Computed values

Crystal & Symmetry & Case & Method & Remark & Result \\
\hline
V3Mo3Si2 & R32 & Sb substituting for Si, 1 in 8 & PET-MAD-S 1.6 (machine-learned potential) & - & substitution energy E$_{sub}$ 1.4 eV \\
rhombohedral GaAl$_3$BAs$_5$ & R3m & (11$\bar{2}$0) facet, 5.8 Å thick film & HSE & - & specific surface energy 0.7 J/m² \\
Nb3Au & Pm-3n & Ir substituting for Nb, 1 in 24 & r²SCAN & - & a-axis length 5.203 angstrom; average distance from the dopant site to its 14 nearest neighbors 3.001 angstrom; relative change in volume per atom -0.801 % \\
orthorhombic Nb$_2$NiSi$_2$ & Immm & - & PBEsol+DMFT & - & long-time d-shell moment in the paramagnet (maximum over sites) 0.034 μB; largest unscreened (instantaneous) d-shell local moment 1.723 μB \\
triclinic MgAuF$_5$ & P$\bar{1}$ & neutral native magnesium interstitial, 28-atom cell, μ$_i$ = μ$_i$(pure element) & r²SCAN & doubtful & formation energy -5.4 eV \\
monoclinic CuMnBiSe$_3$ & P2$_1$/m & (010) facet, 3.9 Å thick film & GGA-PBEsol & not the ground state & highest spin moment of any atom 4.138 μB \\
cubic ScPd & Pm$\bar{3}$m & indium incorporated on the palladium sublattice, 1 out of 16 & HSE & - & N(E) within ~0.4 eV of E$_F$ 0.501 states/eV per atom \\
chalcopyrite CuGaSe$_2$ & - & neutral native gallium interstitial, 32 atoms per supercell & GGA-PBEsol & - & largest host-atom relaxation distance 1.784 angstrom \\
monoclinic Co$_6$Hf$_2$ZrSi$_6$ & C2/m & iron incorporated on the cobalt sublattice (site 2 of 2), 1 out of 12 & HSE & - & N(E) within ~0.4 eV of E$_F$ 0.285 states/eV per atom \\
monoclinic CaZnAl & C2/m & neutral zinc-on-aluminum antisite defect, 36-atom cell, μ$_i$ = μ$_i$(pure element) & r²SCAN & - & formation energy 0.1 eV \\
CoPtGe4 & R-3m & - & LDA & doubtful: it includes the strain energy of another functional's geometry & enthalpy of formation -0.3 eV atom⁻¹ \\
tetragonal Mo$_6$PtNi & P4/mmm & vanadium incorporated on the molybdenum sublattice (next to 8 Mo and 4 Ni), 1 out of 24 & HSE03 & - & N(E) within ~0.4 eV of E$_F$ 0.767 states/eV per atom \\
orthorhombic TiWCoPt & Pmmm & neutral titanium vacancy, 32-atom cell, μ$_i$ = μ$_i$(pure element) & GGA-PBEsol & - & formation energy 3.5 eV \\
trigonal SiBi$_4$Te$_7$ & P$\bar{3}$m1 & antimony incorporated on the bismuth sublattice (site 1 of 2), 1 out of 16 & PET-MAD-S 1.6 (machine-learned potential) & doubtful: it includes the strain energy of another functional's geometry & substitution energy E$_{sub}$ 0.3 eV \\
hexagonal BaSrPt$_8$B$_2$ & P6/mmm & carbon incorporated on the boron sublattice, 1 out of 6 & GGA-PBEsol & - & substitution energy E$_{sub}$ 2.3 eV \\
tetragonal K$_3$OBr & P4/mbm & (100) facet, 7.3 Å thick film & r2SCAN+D3(BJ)-ATM & - & specific surface energy 0.4 J/m² \\
monoclinic Tl$_2$Cu$_2$HfS$_4$ & C2/m & (010) facet, 5.6 Å thick film & r²SCAN & - & EA 3.3 eV \\
orthorhombic ordered Ge$_{2.5}$Si$_{4.5}$C & Pmm2 & - & HSE & - & N(E) within ~0.4 eV of E$_F$ 0.011 states/eV per atom \\
rhombohedral Li$_2$CaMgCl$_6$ & R3 & silver incorporated on the magnesium sublattice, 1 out of 4 & r2SCAN+D3(BJ)-ATM & - & net spin magnetic moment per cell 1 μB; highest spin moment of any atom 0.379 μB \\
V2OF4 & P-1 & Sn substituting for V, 1 in 8 & BEEF-vdW & - & calculated largest energy gap near the Fermi level 0.381 eV; calculated energy separation between the highest filled and lowest empty states 0.381 eV \\
monoclinic MnCoPt$_2$Ni$_2$ & P2/m & (110) facet, 13.7 Å thick film & r2SCAN+rVV10 & - & workfunction 4.7 eV \\
tetragonal TiTa$_3$Co$_8$ & P$\bar{4}$m2 & zirconium incorporated on the tantalum sublattice (next to 12 Co and 4 Ta), 1 out of 6 & r²SCAN & - & substitution energy E$_{sub}$ -0.1 eV \\
monoclinic Au$_4$Ag$_7$Sb & C2/m & (100) facet, 13.0 Å thick film & LDA & doubtful: it includes the strain energy of another functional's geometry & specific surface energy 1.5 J/m² \\
Sc5Sn3 & P63/mcm & Ge substituting for Sn, 1 in 12 & r2SCAN+SOC & doubtful: it includes the strain energy of another functional's geometry & substitution energy E$_{sub}$ -0.3 eV \\